At the HSE06 level, vacant O site near the boundary between non-crystalline Al₂O₃ and non-crystalline SiO₂ (3.7 Å deep in the a-Al₂O₃ layer measured from interface 1, bonded to 3 Al) (remark: one site in one model; a metastable level; includes a wider rearrangement of the stack; not converged with the cell's size; a lower structure may be missing; this method missed its lab check; includes rebonding) shows a vertical level above valence band of amorphous Al2O3 (charge +1 to +2) of 2.05 eV, a relaxation energy after the vertical transition (charge +1 to +2) of 2.33 eV and a mass-weighted displacement ΔQ between the charge states (+2/+1) of 6.0 amu^½ Å.